r2SCAN+U gives Rh7Mn9Li7O32 (space group R3m, #160) (element: Li) (remark: may include the filling of a band) an Eb of the most loosely bound Li atom of 4.20 eV and a deinsertion voltage for the most easily removed lithium atom of 4.20 V.